DFT results

Sn₂O(CN₂) [Pccn], CB electrons
functional: r²SCAN + spin-orbit coupling
maximum PF/τ at room temperature: 6.1 ×10¹⁰ W/(m K² s)
maximum PF/τ at 600 K: 21 ×10¹⁰ W/(m K² s)
maximum PF/τ at 900 K: 37 ×10¹⁰ W/(m K² s)